{"formula": "C solute at the Σ13 (510)/[001] symmetrical tilt grain boundary of fcc Cu", "case": "areal solute density 1/0.98 nm⁻²", "xc": "r2SCAN", "remark": "this method missed its lab check", "impurity segregation energy at the preferred site with respect to an interstitial position in bulk Cu (negative = exothermic) [eV]": -1.01}
{"formula": "C at the Cu/TaN coincidence phase boundary, (111) plane of Cu against the N-terminated (0001) plane of WC-type TaN", "case": "solute coverage 1 atom per 0.66 nm², 4:3 coincidence cell, 30° rotation, TaN strained -0.6% and -0.6%", "xc": "PBEsol", "remark": "not checked against measurements; an idealized interface, with no sites tried inside the TaN", "impurity segregation energy at the preferred site with respect to an interstitial position in bulk Cu (negative = exothermic) [eV]": -0.29}
{"formula": "C at the Cu(111)/Ti(0001) coincidence interface", "case": "1 solute per 0.66 nm², 4:3 surface unit cell match, twist angle 30°, Ti strain -0.6% and -0.6%", "xc": "r2SCAN", "remark": "not checked against measurements; an idealized interface, with no sites tried inside the Ti; a lower, rearranged form isn't counted", "impurity segregation energy at the preferred site with respect to an interstitial position in bulk Cu (negative = exothermic) [eV]": -2.27}
{"formula": "oxygen at the coincidence-lattice interface between Cu(111) and the Al-terminated (0001) face of wurtzite-structure AlN", "case": "most stable interstitial configuration, interfacial area of 0.72 nm² per solute, 13:9 surface-cell matching, rotated 13.9°, strains of -2.2% and -2.2% applied to AlN", "xc": "r2SCAN", "remark": "not checked against measurements; an idealized interface, with no sites tried inside the AlN", "E_seg relative to an interstitial site in bulk Cu (negative if bound) [eV]": -2.54}
{"formula": "O at the Cu(111)/TiN(111) coincidence interface with N-terminated TiN", "case": "on the most strongly compressed Cu site, 0.66 nm²/solute, 4:3 matched surface cells, rotated 30°, TiN strained by -2.4%/-2.4%", "xc": "r2SCAN", "remark": "not checked against measurements; an idealized interface, with no sites tried inside the TiN", "E_seg relative to an interstitial site in bulk Cu (negative if bound) [eV]": -0.16}
{"formula": "B at the CSL interface of Cu(111) with two graphene layers", "case": "interfacial area of 0.66 nm² per solute, 12:13 surface-cell matching, rotated 16.1°, strains of -1.5% and -1.5% applied to the graphene", "xc": "rev-vdW-DF2", "remark": "not checked against measurements; an idealized interface, with no sites tried inside the graphene", "impurity segregation energy at the preferred site with respect to an interstitial position in bulk Cu (negative = exothermic) [eV]": -0.36}
{"formula": "O at the Cu(111)/3C-SiC(111) coincidence interface with Si-terminated SiC", "case": "most open Cu site, solute density 1/0.72 nm⁻², coincidence cell 13:9, twist 13.9°, ε(SiC) = -1.4%, -1.4%", "xc": "r2SCAN", "remark": "not checked against measurements; an idealized interface, with no sites tried inside the SiC; the solute relaxes over 1 Å off that site", "E_seg relative to an interstitial site in bulk Cu (negative if bound) [eV]": -2.43}
{"formula": "O at the coincidence interface of Cu(111) with Ta-terminated trigonal Ta2N(0001)", "case": "one solute atom per 0.72 nm², matched at 13:9 surface cells, rotated by 13.9°, Ta2N strained by -1.2% and -1.2%", "xc": "r2SCAN", "remark": "not checked against measurements; an idealized interface, with no sites tried inside the Ta2N", "impurity segregation energy at the preferred site with respect to an interstitial position in bulk Cu (negative = exothermic) [eV]": -2.54}
{"formula": "N at the coincidence interface of Cu(111) with O-terminated α-quartz SiO2(0001)", "case": "one solute atom per 0.66 nm², matched at 4:1 surface cells, rotated by 0°, SiO2 strained by 2.8% and 2.8%", "xc": "r2SCAN", "remark": "not checked against measurements; an idealized interface, with no sites tried inside the SiO2", "impurity segregation energy at the preferred site with respect to an interstitial position in bulk Cu (negative = exothermic) [eV]": -0.46}